ordered Hf$_{0.5}$Zr$_{0.5}$N (Fdd2, #43) / DFT (PBEsol) / crystallographic density D$_x$ 10.67 g cm⁻³ / average nearest-neighbor distance ⟨d$_{NN}$⟩ 2.250 Å / unit cell dimension a 10.82 Å / unit-cell edge length b 10.89 Å / lattice parameter c 6.289 Å
Pt$_2$CuAl (I$\bar{4}$m2, #119) / DFT (PBEsol) / crystallographic density D$_x$ 14.40 g cm⁻³ / average nearest-neighbor distance ⟨d$_{NN}$⟩ 2.647 Å / unit cell dimension a 3.743 Å / lattice parameter c 7.912 Å / average Pt-site bond length (12 nearest neighbors) 2.698 Å
Sb$_2$WO$_6$ (Aea2, #41) / DFT (PBEsol) / crystallographic density D$_x$ 7.150 g cm⁻³ / average nearest-neighbor distance ⟨d$_{NN}$⟩ 1.939 Å / unit cell dimension a 5.313 Å / unit-cell edge length b 16.89 Å / lattice parameter c 5.419 Å / average Sb-site bond length (6 nearest neighbors) 2.328 Å [lab value: Sb2WO6 (tungstibite, P21212): density = 6.9 g/cm³ (single crystal)]
zinc-blende InAs (F-43m), +2.25% biaxial strain in the (110) plane / DFT (PBE) / crystallographic density D$_x$ 5.196 g cm⁻³ / average nearest-neighbor distance ⟨d$_{NN}$⟩ 2.688 Å / shortest center-to-vertex distance in the As coordination polyhedron 2.688 Å / maximum distance from As to its first-shell neighbors 2.714 Å / ε$_{zz}$ (z normal to the (110) plane) -1.396 % [lab value: unstrained InAs (cubic, F-43m): density = 5.667 g/cm³ (300 K)]
Zn$_2$CdHgTe$_4$ (P$\bar{4}$2m, #111) / DFT (PBE) / crystallographic density D$_x$ 6.017 g cm⁻³ / average nearest-neighbor distance ⟨d$_{NN}$⟩ 2.738 Å / unit cell dimension a 6.386 Å / lattice parameter c 6.458 Å / average Te-site bond length (4 nearest neighbors) 2.778 Å
Fe$_4$CuNi$_2$ (R$\bar{3}$m, #166) / DFT (PBE) / crystallographic density D$_x$ 8.133 g cm⁻³ / average nearest-neighbor distance ⟨d$_{NN}$⟩ 2.414 Å / unit cell dimension a 4.070 Å / lattice parameter c 17.26 Å / average Cu-site bond length (8 nearest neighbors) 2.508 Å
K$_2$VNbO$_6$ (Pm, #6) / DFT (PBEsol) / crystallographic density D$_x$ 3.821 g cm⁻³ / average nearest-neighbor distance ⟨d$_{NN}$⟩ 1.973 Å / unit cell dimension a 5.003 Å / unit-cell edge length b 3.697 Å / lattice parameter c 7.474 Å / conventional unit-cell parameter β 90.68 deg
Zn2InAl3O8 (R-3m) / DFT (PBEsol) / crystallographic density D$_x$ 5.258 g cm⁻³ / average nearest-neighbor distance ⟨d$_{NN}$⟩ 1.947 Å / unit cell dimension a 5.795 Å / lattice parameter c 14.81 Å / average In-site bond length (6 nearest neighbors) 2.119 Å
perovskite KCoF$_3$ (Pm$\bar{3}$m, #221) / DFT (PBEsol) / crystallographic density D$_x$ 3.958 g cm⁻³ / average nearest-neighbor distance ⟨d$_{NN}$⟩ 2.177 Å / unit cell dimension a 4.021 Å / average Co-site bond length (6 nearest neighbors) 2.011 Å [lab value: density = 3.821 g/cm³ (cubic perovskite, 298 K, X-ray density), a = 4.069 Å (perovskite, 298 K, cubic or pseudocubic cell)]
ordered Hf$_{0.5}$Zr$_{0.5}$C (P4/mmm, #123) / DFT (PBEsol) / crystallographic density D$_x$ 9.772 g cm⁻³ / average nearest-neighbor distance ⟨d$_{NN}$⟩ 2.319 Å
MgSiAs2 (Pna21) / DFT (PBEsol) / crystallographic density D$_x$ 3.574 g cm⁻³ / average nearest-neighbor distance ⟨d$_{NN}$⟩ 2.412 Å / unit cell dimension a 6.838 Å / unit-cell edge length b 8.331 Å / lattice parameter c 6.597 Å / average As-site bond length (4 nearest neighbors) 2.489 Å
AlN / DFT (PBEsol) / crystallographic density D$_x$ 3.253 g cm⁻³ / average nearest-neighbor distance ⟨d$_{NN}$⟩ 1.891 Å / unit cell dimension a 3.114 Å / lattice parameter c 4.983 Å / average Al-site bond length (4 nearest neighbors) 1.894 Å [lab value: density = 3.26 g/cm³ (point group 6mm), a = 3.112 Å (wurtzite)]